{"formula": "a single Sb adatom on Ru(10-10)", "xc": "DFT-PBEsol", "distance to the nearest Ru atom (at the easiest hop's saddle) [Å]": 2.51, "height above the clean surface's outermost atom (at the easiest hop's saddle) [Å]": 1.67, "Bader charge (at the easiest hop's saddle) [e]": 0.16, "magnitude of its Hirshfeld spin moment (at the easiest hop's saddle) [μB]": 0.00}